Computed values

single Co atom adsorbed on Cu(110) at a biaxial strain of −1.5% by transition-state theory on r2SCAN+rVV10 (remark: not checked against measurements) => per-path rate constant for hopping in the lowest-barrier direction at 25 °C 2e+07 s⁻¹, per-path rate constant for hopping in the lowest-barrier direction at 100 °C 2.2e+08 s⁻¹, per-path rate constant for hopping in the lowest-barrier direction at 250 °C 3.4e+09 s⁻¹, per-path rate constant for hopping in the lowest-barrier direction at 400 °C 1.5e+10 s⁻¹
Pb adatom on Pt(111) by transition-state theory on PBEsol with r2SCAN+rVV10's prefactor (remark: the same calculation in r2SCAN+rVV10 missed its lab check on barriers; only a scale, as the barrier is under 3 kT) => per-path rate constant for hopping in the lowest-barrier direction at 250 °C 5.9e+10 s⁻¹, per-path rate constant for hopping in the lowest-barrier direction at 400 °C 1.1e+11 s⁻¹